Computed values

Task: estimate the DD-RSH-CAM result for a cobalt-for-zinc substitution (Co_Zn) in cubic ordered Mg0.25Zn0.75Se [P-43m, cubic] (an ordered alloy) (remark: this method missed its lab check).
Answer: only stable charge state 0.00 e

Q: What does r2SCAN ΔSCF on r2SCAN+rVV10 geometries give for a surface O atom (bonded to O and 3 La; 2.7 Å below the adsorbate-free surface's top heavy atom) beside reacted F2 (split into 2 × F (on La)) on hydroxylated (0001) surface of hexagonal La2O3 with 10.0 OH groups per nm² (coverage 0.83 per nm²) (remark: its lab check passed, but had no case like this; one of several forms of this termination; the surface is metastable, as it has a lower form; the substrate's O line converged slowly; other products may be lower)?
A: The O 1s BE shift from the substrate line (initial-state part only) is 2.47 eV.

Q: What does binary-encounter-Bethe (BEB) theory on G0W0 levels//ωB97X-D3(BJ) give for gaseous AlCl2(OH) (name: dichloro(hydroxo)aluminium) (remark: this method missed its lab check)?
A: The maximum total electron-impact ionization cross section is 10.9 Å².

Task: estimate the RPBE ΔSCF on r2SCAN+rVV10 geometries result for a C atom (bonded to 3 H and Al, and to W of the surface) of intact adsorbed AlMe2(OiPr) on bare W(110) surface (coverage 0.88 per nm²) (remark: not checked against measurements; at best metastable, as a reacted form is lower).
Answer: core-level C 1s binding-energy shift (relative to C bonded to 3 H and Al in gaseous AlMe2(OiPr), 1.95 Å from its heavy neighbour, after adding the adsorbate-free surface's work function) -1.44 eV

Task: estimate the r2SCAN-D4//ωB97X-D3(BJ) result for an intermediate of the gas-phase ligand exchange PtHCl(CO)2 + SiH4 → PtH2(CO)2 + SiH3Cl (singlet, whose only reacting bonds are the old Pt-Cl and the new Pt-H) (remark: not checked against measurements).
Answer: relative enthalpy at 298 K (vs. separated reactants) -1.0 kJ/mol

Task: estimate the binary-encounter-Bethe (BEB) theory on G0W0 levels//ωB97X-D3(BJ) result for gaseous Cu(hfac)2 (name: bis(hexafluoroacetylacetonato)copper) (remark: not checked against measurements).
Answer: electron-impact total ionization cross section (TICS) at 12 eV 0.385 Å², electron-impact total ionization cross section (TICS) at 15 eV 1.57 Å², electron-impact total ionization cross section (TICS) at 20 eV 6.32 Å², electron-impact total ionization cross section (TICS) at 30 eV 17.5 Å², electron-impact total ionization cross section (TICS) at 50 eV 30.2 Å² and electron-impact total ionization cross section (TICS) at 70 eV 35.6 Å²

Task: estimate the PBEsol result for N-substituted o-Hf0.5Zr0.5O2 (Pca2₁, polar) with N on 3.12% of anion sites and compensating vacancies on 1.56% of O sites (clamped to the polar phase's (001) plane at 0% biaxial strain, in its own lowest orientation, one quasi-random Hf16Zr16O61N2 cell) (remark: not checked against measurements).
Answer: energy above the polar Pca2_1 film 0.0 meV per formula unit

Task: estimate the transition-state theory on HSE06-D3(BJ)//r2SCAN+rVV10 result for the ligand transfer O* + SOF2 → O-SOF* + F*, which hands F to a top Si atom (originally bonded to 4 O) on amorphous SiO2 with 1.4 free OH per nm² (1.45 nm² cell) (remark: not checked against measurements; one patch of a glass that a learned potential made; the site is in a strained three-membered ring; the surface is metastable, as it has a lower form).
Answer: log10(rate/s⁻¹) per free site, from the gas at 1 Torr and 150 °C -12.3, log10(rate/s⁻¹) per free site, from the gas at 1 Torr and 250 °C -9.9, log10(rate/s⁻¹) per free site, from the gas at 1 Torr and 350 °C -8.2, log10(k/s⁻¹) from the adsorbed state at 150 °C -5.9, log10(k/s⁻¹) from the adsorbed state at 250 °C -2.6 and log10(k/s⁻¹) from the adsorbed state at 350 °C -0.3

Q: What does PBEsol ΔSCF on r2SCAN+rVV10 geometries give for a surface Si atom (bonded to H and 3 Si; 2.0 Å below the adsorbate-free surface's top heavy atom) beside reacted Cl2 (split into 2 × Cl (on Si)) on H-terminated Si(110) (one H per top-layer Si atom) (coverage 0.80 per nm²) (remark: other products may be lower)?
A: The Si 2p3/2 core-level binding energy (CLBE, from the surface's pre-adsorption vacuum level, aligned to one measured peak) is 104.14 eV and the ΔBE(Si 2p3/2) vs. the substrate peak is 0.11 eV.

Q: What does binary-encounter-Bethe (BEB) theory on G0W0 levels//ωB97X-D3(BJ) give for gaseous Pt(CO)2(NCMe) (name: (acetonitrile)dicarbonylplatinum) (remark: not checked against measurements)?
A: The rate coefficient for ionization by electron impact (Maxwell–Boltzmann distribution, k_BT_e = 2 eV) is 6.1e-16 m³/s, the rate coefficient for ionization by electron impact (Maxwell–Boltzmann distribution, k_BT_e = 3 eV) is 4.4e-15 m³/s, the rate coefficient for ionization by electron impact (Maxwell–Boltzmann distribution, k_BT_e = 5 eV) is 2.6e-14 m³/s and the rate coefficient for ionization by electron impact (Maxwell–Boltzmann distribution, k_BT_e = 10 eV) is 1.3e-13 m³/s.

Task: estimate the ωB97X-D3(BJ) result for the product complex for the gas-phase ligand-exchange reaction MoF5 + AlI3 → MoF4I + AlFI2 (doublet).
Answer: distance between the Mo and F atoms whose bond is broken in the reaction 4.30 Å, Mayer bond order (MBO) of the Mo–F bond cleaved during the reaction 0.00, distance between the Al and I atoms whose bond is broken in the reaction 5.08 Å, Mayer bond order (MBO) of the Al–I bond cleaved during the reaction 0.00, r(Mo–I) for the bond made in the reaction 2.56 Å and Mayer bond order (MBO) of the Mo–I bond created during the reaction 1.33

Q: What does r2SCAN+rVV10 give for Si(OEt)4 adsorbed on aminated monoclinic HfO2(001), with 3.8 bridging NH2 and 3.8 bridging OH per nm² (coverage 0.95 per nm², intact) (remark: not checked against measurements; the surface is metastable, as it has a lower form)?
A: The adsorption energy, defined as E(adsorbate/surface) − E(surface) − E(free adsorbate) is -1.46 eV.

Task: estimate the r2SCAN+rVV10//rev-vdW-DF2 result for the surface reaction Al(CH2CHCH2)(CH3)_ads → Al(CH2CHCH2)_ads + CH3_ads on Ni2Al3(10-11), Al termination (remark: the same calculation in rev-vdW-DF2 missed its lab check; the barrier may be too low, as DFT didn't follow the whole path).
Answer: activation energy from the adsorbed reactant 0.85 eV

Task: estimate the HSE06 ΔSCF on r2SCAN geometries result for an In atom (with a share of the trapped electrons; neighbours O at 2.18, 2.19, 2.22, 2.31 and 2.49 Å; nearest metal Ga at 2.79 Å; 4.82 Å from the defect) at an O vacancy holding one H (charge -1; as H on metal; the missing O was bonded to 1 In and 2 Ga; nearest metals Ga at 1.7 Å, In at 2.0 Å, Ga at 3.0 Å, Ga at 3.5 Å and Ga at 3.5 Å) in amorphous In-Ga-O with In:Ga = 1:1 (remark: not checked against measurements; a learned potential made the glass; it may ionize in a larger cell; metals trap two of the electrons, and in HSE06 such forms are almost never as stable as charge +1; includes a lasting rearrangement of the glass; without the cell's charged background, about 0.2 eV higher per unit of positive charge).
Answer: XPS chemical shift ΔEb of the In 3d level relative to its mean in the defect-free film -0.65 eV

Task: estimate the ωB97M-V//ωB97X-D3(BJ) result for gaseous Ge(MeCp)2 (name: bis(methylcyclopentadienyl)germanium) (remark: not checked against measurements).
Answer: vertical IE 7.68 eV, adiabatic IE with rearrangement upon ionization 6.86 eV, AEA with rearrangement upon electron attachment 0.17 eV and E(neutral) − E(anion) at the rearranged anion geometry 1.34 eV

Q: What does PBEsol give for the crystal surface cut parallel to the (7 5 -1) plane of cubic Ir [Fm-3m, cubic] (unreconstructed, vicinal to (110)) (remark: not checked against measurements)?
A: The surface energy is 3.40 J/m2.

Task: estimate the RPBE//rev-vdW-DF2 result for the reaction Al(CH3CH(CH2)CH3)Cl* → AlCl* + CH3CH(CH2)CH3* on Al/Cu-terminated η2-CuAl(001) (axes b < c < a) (remark: the saddle has no imaginary mode on a rigid slab).
Answer: activation energy from the adsorbed reactant 0.75 eV

Q: What does r2SCAN give for a defect pair of phosphorus on the indium site and a carbon-for-phosphorus substitution (P_In–C_P) in cubic InP [F-43m, cubic] (charge -1, C3v symmetry, local vibrational mode: the 4th highest of 6, in a phonon gap) (remark: its lab check passed, but had no case like this)?
A: The harmonic wavenumber is 222 1/cm and the ω_harm (¹²C → ¹³C at the defect's C) is 222 1/cm.

Task: estimate the optB88-vdW//rev-vdW-DF2 result for MoOI adsorbed on Si-terminated Mo5Si3(110) (remark: the same calculation in rev-vdW-DF2 missed its lab check).
Answer: energy of adsorption (negative = exothermic) -5.34 eV and E_form using solid Mo and HI, H2O and H2 gases as references -2.18 eV

Task: estimate the PBEsol on r2SCAN geometries result for lanthanum diffusion by exchange with a vacancy in cubic NiSi2 [Fm-3m, cubic] (on Si's site, paired with a vacancy of Si) (remark: not checked against measurements).
Answer: solute–vacancy binding energy (positive = attractive) 2.88 eV

Q: What does RPBE give for interfacial Au at coincident Mo(110)/TiN(001) (one solute atom per 0.84 nm², matched at 12:10 surface cells, rotated by 26.2°, TiN strained by -1.9% and -4.1%) (remark: the same calculation in r2SCAN missed its lab check; an idealized interface, with no sites tried inside the TiN; the fracture surfaces are metastable)?
A: The free-surface minus interface segregation energy per solute atom (Rice-Wang, negative = embrittling), with the solute on the TiN fracture surface is 0.30 eV.

Task: estimate the r2SCAN result for CaO [Fm-3m] (in shear on (001) along [110], other stresses relaxed) (remark: on a k-mesh that may miss the band edges).
Answer: calculated band gap at 17.5% shear strain 3.75 eV, calculated band gap at 21% shear strain 3.66 eV, calculated band gap at 24.5% shear strain 3.60 eV, calculated band gap at 28% shear strain 3.56 eV and calculated band gap at 31.5% shear strain 3.54 eV

Q: What does RPBE on rescaled r2SCAN geometries give for a nitrogen interstitial defect (N_i) in tetragonal NbAl3 [I4/mmm, tetragonal] (under 1 bar each of NH3 and H2, if no compound forms) (remark: not checked against measurements)?
A: The base-10 logarithm of the solid solubility of nitrogen at 100 °C in atoms per matrix atom is -20.8, the base-10 logarithm of the solid solubility of nitrogen at 400 °C in atoms per matrix atom is -11.1 and the base-10 logarithm of the solid solubility of nitrogen at 800 °C in atoms per matrix atom is -6.4.

Q: What does PBEsol give for polar Pca2₁ ZrO2 containing La on 6.25% of cation sites together with compensating O-site vacancies on 1.56% of O sites ((111) film at -1% biaxial strain, one quasi-random Zr30La2O63 cell, uniform polarization reversal with the polar and spacer layers swapping roles) (remark: the same calculation in r2SCAN+rVV10 missed its lab check; real films switch at far lower fields)?
A: The intrinsic coercive field for forward switching, from the steepest slope of the energy path is 5.6 MV/cm and the intrinsic coercive field from the maximum slope of the switching path, backward is 2.8 MV/cm.